First-principles data

## BaPdRhCd [Pmn21]
GGA-PBEsol results
remark: doubtful: the cell and its end members may not have kept one structure
energy relative to the composition-weighted average of BaPd2Cd and BaRh2Cd in their Pmmn forms: 35.49 meV/atom